First-principles data

GaAs0.625Sb0.375/In0.4375Al0.375Ga0.1875As on In0.9375Al0.0625P(001) | HSE06 with spin–orbit coupling | CBM of In0.4375Al0.375Ga0.1875As relative to GaAs0.625Sb0.375: -0.0202 eV | VBM of GaAs0.625Sb0.375 relative to In0.4375Al0.375Ga0.1875As: 0.576 eV | calculated energy gap of GaAs0.625Sb0.375: 0.691 eV | calculated energy gap of In0.4375Al0.375Ga0.1875As: 1.25 eV
SrZrO3–BaSnO3 heterointerface on SrZrO3(001) | a dielectric-dependent hybrid with spin–orbit coupling | VBM of SrZrO3 relative to BaSnO3: 0.0235 eV | calculated energy gap of SrZrO3: 5.93 eV | calculated energy gap of BaSnO3: 3.14 eV
CoAl(111) [Pm-3m] with an Au(111) [Fm-3m] overlayer | r2SCAN+rVV10 | separation work: 3.21 J m⁻² | shortest interatomic distance across the interface: 2.49 Å | Φ(Au) − Φ(CoAl): 0.739 eV
Ta contact on InGaAs2(001) | r2SCAN | interface energy E_int: 0.168 J m⁻²
Rb2TeCl6(100) [Fm-3m] with a CdSe(10-10) [P6_3mc] overlayer, fit 3 | r2SCAN+rVV10 | separation work: 0.257 J m⁻² | shortest interatomic distance across the interface: 2.69 Å | interface dipole potential: 1.82 eV
GaAs(100) [F-43m] with a BAs(110) [F-43m] overlayer, fit 2 | r2SCAN+rVV10 | shortest interatomic distance across the interface: 2.03 Å | interface dipole potential: -0.125 eV
InP–In0.4375Ga0.5625As heterointerface on InP(110) | HSE06 with spin–orbit coupling | CBM of In0.4375Ga0.5625As relative to InP: -0.323 eV | VBM of InP relative to In0.4375Ga0.5625As: -0.460 eV | calculated energy gap of InP: 1.38 eV | calculated energy gap of In0.4375Ga0.5625As: 0.601 eV
Ni(110) [Fm-3m] on HfO2(001) [P4_2/nmc], fit 2 | r2SCAN+rVV10 with HSE06 band edges (remark: this method failed a lab check: a barrier's change between two metals on one substrate) | Schottky barrier Φ_n: 1.40 eV | Schottky barrier Φ_p: 4.90 eV [experiment: Ni on HfO2: Schottky barrier for electrons = 3.4 eV (ALD film on (100) Si, internal photoemission)]
Fm-3m TiN(100) on Fdd2 TiP2S6(110) | r2SCAN+rVV10 (remark: this method failed a lab check: work of separation) | separation work: 0.813 J m⁻²
PbZrO3(001) [Pbam] with a NdSe(100) [Fm-3m] overlayer | r2SCAN+rVV10 | shortest interatomic distance across the interface: 2.40 Å | interface dipole potential: 0.405 eV
monolayer PtTeS stacked on monolayer PtS2 | r2SCAN+rVV10 | interfacial binding energy (E_b): 15.3 meV/Å² | vdW gap width: 3.25 Å | interface dipole energy: 0.125 eV
Ni3Sn4(001) [C2/m] on InSb(110) [F-43m] | r2SCAN+rVV10 with HSE06 band edges (remark: this method failed a lab check: a barrier's change between two metals on one substrate) | Schottky barrier Φ_n: -0.0755 eV | Schottky barrier Φ_p: 0.164 eV
RbDyS2(10-14) [R-3m]/KNO3(11-20) [R3m] heterostructure | r2SCAN+rVV10 with HSE06 band edges (remark: 4f levels left out) | VBM of RbDyS2 relative to KNO3: 2.84 eV | CBM of RbDyS2 relative to KNO3: 0.928 eV
V3Sn(100) [Pm-3n] with a Na(110) [Im-3m] overlayer | r2SCAN+rVV10 | separation work: 1.23 J m⁻² | shortest interatomic distance across the interface: 3.12 Å | Φ(Na) − Φ(V3Sn): -1.52 eV
Ga2O3(100) [C2/m] with a V3B2(100) [P4/mbm] overlayer | r2SCAN+rVV10 | shortest interatomic distance across the interface: 2.09 Å | interface dipole potential: -0.322 eV
SnO2(101) [P4_2/mnm] with a NiAs(10-10) [P6_3/mmc] overlayer | r2SCAN+rVV10 (remark: this method failed a lab check: work of separation) | separation work: 0.971 J m⁻²